First-principles data

formula & case & method & remark & result \\
\hline
δ-Ni$_{2}$Si(100), Ni termination, with Cl in a subsurface interstitial site & b < a < c setting, Cl coverage 1.9 nm⁻², lowest-energy site 2.15–4.3 Å deep & RPBE on rescaled rev-vdW-DF2 geometries & the same calculation in rev-vdW-DF2 missed its lab check on pure metals; a whole plane shifted sideways, so it may depend on the slab's size; metastable, as a structure with a displaced host atom lies over 1 eV lower & relative energy vs. surface Cl 7.36 eV \\
gallium mononitride (GaN) & complex of a Ca dopant on a Ga site and a Zn dopant on a Ga site, most stable geometry for each charge state & HSE06 & the pair may not be bound; its two charges lie on unlike sites or axes; not checked against measurements & (−1/−2) double acceptor level above the valence band 1.38 eV; pressure coefficient of the (-1/-2) transition level relative to the valence band maximum 7 meV/GPa; d(E$_{C}$ − E$_{T}$)/dp, -1/-2 level 32 meV/GPa \\
a-InGaZnO (In:Ga:Zn = 1:1:2) & O atom (neighbours Zn at 1.89 Å (which has 4 O), Ga at 1.92 Å (4 O), Ga at 1.95 Å (4 O), Zn at 2.09 Å (4 O)), undefected host, quenched structure no. 6, broadening width 1 eV, energies corrected to reproduce the experimental peak in ZnO & r2SCAN with a full core hole & such values missed their lab check; a learned potential made the glass & X-ray absorption onset E$_{onset}$ at the O K edge (0.25 Mb criterion) 533.10 eV; O K-edge XAS centroid (528–548 eV) 538.82 eV; O K-edge XAS peak position (1st of 2 peaks) 534.7 eV; absorption peak position E$_{peak}$ at the O K edge (peak 2 of 2) 537.0 eV \\
clean Si(001)-2×1, strained by +1.5% in its plane & neutral In atom on Si's site, 2.44 nm² cell & rev-vdW-DF2//r2SCAN+rVV10 & r2SCAN+rVV10 missed its lab check; a bare dimer is flat rather than buckled in some state; includes a rearrangement of the surface; may include the trapping of the dopant's carrier; on this stretched face a flat dimer may be lower & ΔE$_{seg}$ (L9 → L2), <0 favourable -0.89 eV; E$_{seg}$(9→3), site below a dimer row, negative = favourable -0.86 eV; energy change on moving the atom from the ninth to the fourth layer, beneath a dimer row -0.81 eV \\
one F atom replacing one O atom in amorphous In-Ga-Zn oxide (In:Ga:Zn atomic ratio 1:3:2) & O site, original bond lengths Ga–O 1.85 Å, In–O 2.06 and 2.12 Å, Zn–O 2.47 Å & HISS & a learned potential made the glass; not checked against measurements; one site in one model; one of its charges may have a lower form; the ion has left its site, so it's more like an interstitial near a neutral vacancy; it settled at another place or with other bonds & (+1/−1) transition level below the conduction band -0.57 eV \\
Hdmap adsorbed on Al/Cu-terminated θ-CuAl2(101) & Hdmap: 1-dimethylamino-2-propanol & detailed balance with unit sticking on optB88-vdW//rev-vdW-DF2 & the same calculation in rev-vdW-DF2 missed its lab check on binding energies & log10 of the thermal desorption rate constant k$_{des}$ in s⁻¹ at 200 °C 2.9; log10 of the thermal desorption rate constant k$_{des}$ in s⁻¹ at 300 °C 5.5; log10 of the thermal desorption rate constant k$_{des}$ in s⁻¹ at 400 °C 7.4 \\
SiI$_{2}$CH$_{3}$* → SiICH$_{3}$* + I* on Si-terminated HfSi(210) (b < c < a) & - & rev-vdW-DF2 & - & Si-I bond length in the transition state (breaking bond) 3.16 Å; ν‡ (magnitude of the imaginary frequency, fixed slab) 93 cm-1; net Bader charge on the adsorbate in the activated complex -0.75 e; zero-point vibrational energy correction to the forward reaction barrier -0.01 eV \\
otherwise uncovered (110) surface of GaAs & reaction CH3* → CH2* + H* (decomposition of an adsorbed fragment; the group's H moves to a surface Ga atom that is two bonds from its site, and its C atom bonds to a surface As atom that is bonded to its site) at two bonded surface atoms (Ga-CH3 and As-H), A = 1.35 nm² per surface cell & r2SCAN+rVV10 & - & d(H-Ga) of the new bond, product 1.56 Å; d(C-As) of the new bond, product 1.98 Å \\